Q: What does r2SCAN meta-GGA give for an O vacancy with 2 La substituting for 2 neighboring Hf near the a-HfO₂/a-In₂O₃ interface (1.0 Å into the a-HfO₂ from interface 1) (remark: one site in one model; a metastable level in HSE06; involves a charge at which the stack's own anions bond to each other; the same calculation in HSE06 missed its lab check)?
A: The transition level above valence band of amorphous In2O3 (+2/+1) is 0.84 eV.